First-principles data

Compound; Space group; System; Method; Remark; Result
Mg2In3MnS8; R-3m, no. 166; -; HLE17; -; "density of states within about 0.4 eV of the Fermi energy 0.165 states/eV per atom; spin polarisation of the electronic states near the Fermi level 94.30 %; maximum atom-resolved spin moment 4.235 μB"
C6H4F8N2O6; P-1, no. 2; -0.8% biaxial strain in the (100) plane; vdW-DF-C09; -; calculated direct band gap 4.229 eV
Cs3LiPd2H4; Amm2, no. 38; -; GGA-PBEsol; -; ΔH_f -0.2 eV/atom
Pb3Zn3SeTe5; Cm, no. 8; -; MACE-MPA-0 (machine-learned potential); doubtful: it relaxed to a cell whose proportions differ from the given one's by over 8%; ΔH_f -0.4 eV/atom
WTeO6; P3, no. 143; -; MACE-MPA-0 (machine-learned potential); -; "G_VRH 89.73 GPa; Young's modulus (Voigt–Reuss–Hill average) 192.4 GPa; max. Γ phonon freq. (computed cell) 937.4 cm⁻¹; energy relative to the R-3 ordering -5.029 meV atom⁻¹; Poisson's ratio (Voigt–Reuss–Hill average) 0.072; speed of sound (longitudinal, polycrystalline) 5.412 km/s"
IrNi2Ge4; R-3m; -; optB88-vdW; -; calculated band-gap energy 0.0 eV
MoCu3Co2; P-6m2; -; AM05; doubtful: it includes the strain energy of another functional's geometry; ΔH_f 0.3 eV/atom
FeAu; Pm-3m, no. 221; -; DFT-LDA; not the ground state; calculated band-gap energy 0.0 eV
C2H7N3S2; P-1; -; r²SCAN+D3(BJ); -; electron effective mass 1.70 m0
AuCl3; P21/c, no. 14; +3% biaxial strain in the (001) plane; r²SCAN+D3(BJ); doubtful; hole effective mass (harmonic mean over directions) 2.363 m0
MnAl2Pb; P63/mmc, no. 194; -; MACE-MPA-0 (machine-learned potential); without LO-TO splitting; highest optical phonon frequency at Γ 295 cm⁻¹
SnTiO3; Amm2, no. 38; on the lattice of GeTiO3; MS2; -; electron effective mass 0.87 m0